Simulation summary

4H-carborundum (P6₃mc), defect pair of a Si monovacancy and Sc incorporated on the Si sublattice (V_Si–Sc_Si), both defects at cubic (k) sites of the Si sublattice, net magnetic moment 1 μB when the charge is 0 and 2 μB when it is -1
functional: r²SCAN + one-dimensional multiphonon theory with HSE06 coupling
remark: the same atoms are lower as another defect; the spin is unsure; may be a broken-symmetry spin state; such values missed their lab check badly, and real capture can be far faster
direct multiphonon electron capture cross-section at 300 K, charge state 0: 6.6e-24 cm²

Al7 Ga1 N8 (Cm), Nb incorporated on the Ga sublattice (Nb_Ga), ordered structure, atoms exchanged with the bulk elements
functional: r²SCAN with HSE06 band edges
remark: not checked against measurements
E_form (E_F at midgap): 0.92 eV
thermodynamically stable charge state at E_F = E_VBM + E_g/2: 2 e

Cl₂ adsorbed on single-layer WS₂ without a substrate, associative (non-dissociative) adsorption at 0.72 nm⁻²
functional: rev-vdW-DF2//r²SCAN+rVV10
remark: not checked against measurements
energy of adsorption, negative when adsorption is favorable: -0.27 eV

reaction Ni(EtCp)* → Ni(cyclo[C(CHCH3)CHCHCHCH])* + H* on Ni/Si-terminated NiSi(010) (axes b < a < c)
functional: rev-vdW-DF2
remark: the barrier may be too low, as DFT didn't follow the whole path
C-H bond length in the transition state (breaking bond): 1.73 Å
magnitude of the imaginary vibrational wavenumber at the saddle point, slab kept rigid: 626 cm⁻¹
Bader charge on the adsorbate in the transition state (net): -0.98 e
zero-point energy contribution to the forward activation barrier: -0.20 eV

O diffusion along the coherent interface of W(001) with TiN(001), periodic interface cell with 1:1 surface cells, 0° between the lattices, TiN strain 5.9% × 5.9%
functional: RPBE
remark: the same calculation in r2SCAN missed its lab check; an idealized interface
interstitial O migration energy along [010]: 0.36 eV
interstitial O migration energy along [-100]: 0.36 eV

W(110)–amorphous HfO₂–W(110) junction with O added at an areal density of 6.2 nm⁻², W atom (bonded to 3 O at 2.06 to 2.26 Å and 5 W at 2.69 to 3.20 Å; bonded to the added O; in the electrode's outer plane) at interstitial O (1.4 Å outside the electrode's outer plane) in a stack
functional: LAK ΔSCF on r²SCAN geometries
remark: atoms' shifts narrowly missed their lab check; one small model of the interface; the stack has a lower, rebuilt form
W 4f7/2 XPS peak position in binding energy (E_F = 0, calibrated to one measured peak): 31.82 eV
ΔE_B(W 4f) relative to the electrode-interior average without the defect: 0.66 eV

Ru(CO)4 adsorbed on Ru(0001) precovered with 10.1 O per nm², 1.59 nm² cell
functional: r²SCAN+rVV10//rev-vdW-DF2
remark: the same calculation in rev-vdW-DF2 missed its lab check on clean surfaces; a ligand is bound by another atom than usual; an adsorbed state may be short-lived; it may split as it lands; the clean surface's cell may differ in width
adsorption energy relative to that on the clean surface (positive = destabilized): 1.43 eV

amorphous SiO2 with 4.1 OH per nm², reaction O-H* + O-SnMe(NMe2)2* → (O)2SnMe(NMe2)* + HNMe2 (later ligand exchange; following O-H* + SnMe(NMe2)3 → O-SnMe(NMe2)2* + HNMe2; the grafted Sn is bonded to one O of the surface), 1.45 nm² cell
functional: HSE06-D3(BJ)//r²SCAN+rVV10 with a CCSD(T) cluster correction
remark: r2SCAN+rVV10 missed its lab check on barriers; a higher saddle may lie on the way; one patch of a glass that a learned potential made
activation energy: 0.56 eV
reverse barrier from the adsorbed products: 0.97 eV
largest energy rise from any state to any later state along the reaction coordinate, including product desorption: 1.02 eV

adsorbed Si₂H₆ on tetragonal MoSi₂(112) (Si termination, 4.8 Cl/nm² preadsorbed), periodic surface cell of 1.24 square nanometres
functional: rev-vdW-DF2
net atoms-in-molecules (AIM) charge of the adsorbate: 0.01 e
adsorption-induced work function shift Δφ: -0.03 eV
top harmonic vibrational frequency of the adsorbed species: 2161 cm⁻¹

initially bare β-Si3N4(10-10), after adsorbing 3.0 H per nm², 1.32 nm² cell
functional: r²SCAN+rVV10
remark: a rebuilt layer, which a real surface needn't reach
avg. Bader partial charge prior to modification, surface N binding 1 added H: -2.28 e
mean net atomic charge (Bader) after modification, surface N with 1 added H neighbours: -2.04 e
mean N–Si back-bond length before modification, for back bonds that stay intact, surface N bonded to 1 of the added H: 1.614 Å
avg. N-Si back bond length, modified surface, intact bonds, surface N with 1 added H: 1.693 Å

Si(100)-(2×1) fully covered by NH₂–Si–Si–H dimers, all oriented the same way within the row, etch step (*Si)2(*SiH)Si(NH2) + HF(g) + HF(g) → (*Si)(*SiH)SiF(NH2) + *SiH + HF(g) (HF breaking the Si-Si back bond, with a second HF as the proton's relay), lateral cell size: 1.18 nm²
functional: r²SCAN+rVV10
remark: not checked against measurements; a better way to the gas may need less
desorption energy of the gas-phase product: 0.39 eV

a-InGaZnO (In:Ga:Zn = 2:3:1), In atom (bonded to 6 O; 3.24 Å from the defect) at interstitial H (charge -1; as H on metal; nearest metals Ga at 1.5 Å, Ga at 2.5 Å, Ga at 2.7 Å, In at 2.9 Å and In at 3.2 Å)
functional: r2SCAN
remark: such values missed their lab check, which had only other elements; a learned potential made the glass; usually not the lowest form at this charge; the sign means little, as η is near 1
C_Q(¹¹⁵In): -115 MHz
EFG asymmetry parameter η: 0.95

ZrSiO₄ (zirconium(IV) silicate) (I4₁/amd), defect pair of an O monovacancy and La incorporated on the Zr sublattice (V_O–La_Zr), charge 0, spin 1/2, about Cs symmetry, nucleus: Si with 3 O at 1.61 to 1.62 Å, with the most spin
functional: DD-PBE0 on HSE06 geometries
remark: this charge is never the stable one; the isotropic part lacks core polarization
isotropic hyperfine interaction with the ²⁹Si nucleus: -525 MHz
²⁹Si anisotropic HFCC A_aniso (A∥ = A_iso + 2A_aniso): -43.0 MHz

a single Hf adatom on monolayer h-BN
functional: transition-state theory on rev-vdW-DF2 with r²SCAN+rVV10's prefactor
remark: the same calculation in r2SCAN+rVV10 missed its lab check on barriers
adatom hop rate per path along the easy diffusion direction at 25 °C: 3.4e+10 s⁻¹
adatom hop rate per path along the easy diffusion direction at 100 °C: 7.9e+10 s⁻¹

a-InGaZnO (In:Ga:Zn = 2:1:1), O atom (neighbours Ga at 1.82 Å (which has 4 O), Zn at 2.08 Å (4 O), Zn at 2.09 Å (4 O), In at 2.26 Å (4 O); 2.1 Å from the defect) at an O vacancy (charge 0; the missing O was bonded to 1 In and 2 Ga; nearest metals In at 1.6 Å, Ga at 1.7 Å, Ga at 2.2 Å, Zn at 3.4 Å and Zn at 3.5 Å)
functional: r²SCAN with half a core hole
remark: such values missed their lab check; a learned potential made the glass
defect-induced shift of the same atom's O K-edge onset: -0.38 eV
E_centroid(with defect) − E_centroid(without defect) for the same atom's O K-edge absorption: -0.13 eV

layered hexagonal phase of ZnO with a cadmium cation fraction of 8.33%, constrained to stay flat, film constrained in plane to the (0001) net of the wurtzite phase, equibiaxial strain 0%, alloy modeled by one Zn₄₄Cd₄O₄₈ SQS
functional: PBEsol
remark: not checked against measurements
cell length a: 3.259 Å
c-axis length: 4.953 Å